Mg₃HfZr₁₂ (#123) was studied in optB88-vdW, where its electronic density of states near the Fermi level (within about 0.4 eV) equals 1.120 states/eV per atom.
A neutral Ga antisite on the Al site in Sc₂Ru₄GaAl (#123) (32-site supercell) was studied in DFT (r2SCAN), where its electronic density of states near the Fermi level (within about 0.4 eV) equals 0.961 states/eV per atom.
Within rVV10, P at the Se position (site 3 of 4) in Hf₃VS₄Se₄ (#6) (P doping level: 25%) is found to have an electronic density of states near the Fermi level (within about 0.4 eV) of 0.296 states/eV per atom, a spin polarization near the Fermi level of 11.00 %, a net spin magnetic moment per cell of 0.114 Bohr magnetons and a largest on-site spin moment of 0.152 Bohr magnetons.
Within DFT-PBEsol, Zr₂V₃Al (#166) is found to have an electronic density of states near the Fermi level (within about 0.4 eV) of 1.502 states/eV per atom.
Ni at the Si position in Heusler-type Mn₃Si (sublattice concentration 1/8) was studied in DFT-PBEsol (remark: doubtful), where its electronic density of states near the Fermi level (within about 0.4 eV) equals 1.029 states/eV per atom, its spin polarization near the Fermi level equals 63.64 %, its net spin magnetic moment per cell equals 5.059 Bohr magnetons and its largest on-site spin moment equals 2.257 Bohr magnetons.
Within BEEF-vdW, neutral interstitial In in InMnTiS₃ (#63) (36-site supercell) (remark: not the ground state; doubtful) is found to have an electronic density of states near the Fermi level (within about 0.4 eV) of 0.481 states/eV per atom and a largest on-site spin moment of 2.920 Bohr magnetons.
PtAu5Sn6Sb6 (R3) (close pair) was studied in DFT (r2SCAN), where its electronic density of states near the Fermi level (within about 0.4 eV) equals 0.460 states/eV per atom.
Within HISS, La2ScPd4Si3 (P-4m2) is found to have an electronic density of states near the Fermi level (within about 0.4 eV) of 0.459 states/eV per atom.
Sc₃VRu₄ (#166) was studied in hybrid DFT (HSE06), where its electronic density of states near the Fermi level (within about 0.4 eV) equals 0.410 states/eV per atom.
A neutral vacancy on the Au sublattice (site 1 of 4) in Au₈Cu₄Bi (#12) (26-site supercell) was studied in vdW-DF-C09, where its electronic density of states near the Fermi level (within about 0.4 eV) equals 0.340 states/eV per atom.
Within r2SCAN+SOC, Hf₂TaRu (#123) is found to have an electronic density of states near the Fermi level (within about 0.4 eV) of 0.817 states/eV per atom.
Vanadium at the Al position in NiAs-type AlAs (sublattice concentration 1/36) was studied in DFT (r2SCAN) (remark: doubtful), where its electronic density of states near the Fermi level (within about 0.4 eV) equals 0.230 states/eV per atom.
In substituting for Ge in Sr2Pt3Al4Ge (P-4m2) (1 in 4) was studied in r2SCAN+SOC, where its electronic density of states near the Fermi level (within about 0.4 eV) equals 0.456 states/eV per atom.
Within hybrid DFT (HSE06), the neutral Cu interstitial in InGa₂B₂Sb₅ (#8) (30-site supercell) is found to have an electronic density of states near the Fermi level (within about 0.4 eV) of 0.140 states/eV per atom.
Within hybrid DFT (HSE06), Ta at the Sc position in Sc₂ZrCo₃ (#123) (sublattice concentration 1/8) is found to have an electronic density of states near the Fermi level (within about 0.4 eV) of 0.374 states/eV per atom, a spin polarization near the Fermi level of 29.49 % and a largest on-site spin moment of 1.622 Bohr magnetons.
Within hybrid DFT (HSE06), Sr at the La position (20-fold site) in LaCo₄B (#191) (sublattice concentration 1/6) (remark: doubtful: the cells may be in different spin or electronic states, so their differences needn't come from the stated change) is found to have an electronic density of states near the Fermi level (within about 0.4 eV) of 0.379 states/eV per atom, a spin polarization near the Fermi level of -21.77 %, a net spin magnetic moment per cell of 31.11 Bohr magnetons and a largest on-site spin moment of 1.964 Bohr magnetons.
Hf at the Ti position in L21 TiCu₂Al (sublattice concentration 1/8) was studied in N12, where its electronic density of states near the Fermi level (within about 0.4 eV) equals 0.482 states/eV per atom.
Within DFT-PBEsol, Pt at the Y position in CrB-type YSi (#63) (Pt doping level: 6.25%) is found to have an electronic density of states near the Fermi level (within about 0.4 eV) of 0.530 states/eV per atom.
Ag at the Fe position (next to 8 Fe) in D03-ordered Fe₃Al (sublattice concentration 1/24) was studied in LDA (VWN), where its electronic density of states near the Fermi level (within about 0.4 eV) equals 1.053 states/eV per atom, its spin polarization near the Fermi level equals -33.99 % and its largest on-site spin moment equals 2.416 Bohr magnetons.
Te at the S position in NbWSSe₃ (#31) (sublattice concentration 1/4) was studied in rVV10, where its electronic density of states near the Fermi level (within about 0.4 eV) equals 0.492 states/eV per atom.
Pb substituting for Ga in LaCu2Ga3 (P6/mmm) (1 in 18) was studied in hybrid DFT (HSE06), where its electronic density of states near the Fermi level (within about 0.4 eV) equals 0.275 states/eV per atom.
Within DFT (r2SCAN), a neutral Mg antisite on the In site (next to 3 Ca and 6 Mg) in CaMgIn (#157) (27-site supercell) is found to have an electronic density of states near the Fermi level (within about 0.4 eV) of 0.530 states/eV per atom.
TaMo (#99) was studied in HSE12s, where its electronic density of states near the Fermi level (within about 0.4 eV) equals 0.607 states/eV per atom.
Within DFT-PBEsol, Hf₄BN₃ (#221) is found to have an electronic density of states near the Fermi level (within about 0.4 eV) of 0.273 states/eV per atom.
A neutral Zr interstitial in Zr3Ti4As4 (Immm) (33-atom cell) was studied in r2SCAN+D3(BJ), where its electronic density of states near the Fermi level (within about 0.4 eV) equals 0.548 states/eV per atom.
Ge at the C position in Ti₄InSiC₂ (#187) (sublattice concentration 1/8) was studied in HSE03+SOC, where its electronic density of states near the Fermi level (within about 0.4 eV) equals 0.355 states/eV per atom.
B at the N position (site 2 of 2) in Ti₇C₃N₄ (#166) (B doping level: 8.33%) was studied in TM, where its electronic density of states near the Fermi level (within about 0.4 eV) equals 0.305 states/eV per atom.
Hg substituting for Al (site 4 of 6) in Ru2NiAgAl6 (C2) (1 in 18) was studied in BEEF-vdW, where its electronic density of states near the Fermi level (within about 0.4 eV) equals 0.255 states/eV per atom.
Within DFT (LDA), a neutral vacancy on the Sc sublattice in ScRuPb₂O₆ (#14) (40-site supercell) (remark: not the ground state) is found to have an electronic density of states near the Fermi level (within about 0.4 eV) of 0.516 states/eV per atom, a net spin magnetic moment per cell of 0.014 Bohr magnetons and a largest on-site spin moment of 0.010 Bohr magnetons.
Zn at the Ga position in Sc₂AgGa (#123) (sublattice concentration 1/8) was studied in DFT-PBEsol, where its electronic density of states near the Fermi level (within about 0.4 eV) equals 0.785 states/eV per atom.
GaSn₂Bi (#122) was studied in BEEF-vdW, where its electronic density of states near the Fermi level (within about 0.4 eV) equals 0.200 states/eV per atom.
Within DFT-PBEsol, MoRu₂Si (#123) is found to have an electronic density of states near the Fermi level (within about 0.4 eV) of 0.613 states/eV per atom.